Calculated properties

Formula; Case; Theory; Remark; Result
perovskite-type PbTiO₃; (110) film at -2% biaxial strain, space group Pm, pseudocubic axes a ≤ b, single domain at 0 K and fixed strain; r2SCAN+rVV10 with PBEsol's Born charges and ε∞; "this method missed its lab check; the cell is polar, so this may be a frozen ferroelectric's response"; "mean static permittivity 139; static permittivity normal to the film 64.8; static permittivity along a 147; static permittivity along b 41.6; static permittivity along c 229"
bilayer of MoSiGeN4 (N-Ge-N-Mo-N-Si-N from the bottom) on WSi2N4 sliding from AbBcBbA BaAcAaB to AbBcBbA CbBaBbC stacking; sites lettered from the bottom, anions in capitals, strained to a common lattice; rev-vdW-DF2; not checked against measurements; "lattice constant 2.931 Å; change in the electrostatic potential step (vacuum above minus below) -86.5 mV; switchable 2D polarization (half the magnitude of the change in the vertical dipole per area) 0.383 pC/m; peak interlayer shear stress (out of AbBcBbA BaAcAaB stacking) 1012 MPa"